Computed values

At the r²SCAN level, Ta2Fe3AlSb (Pnma) shows an atomic volume of 14.6 Å^3/atom.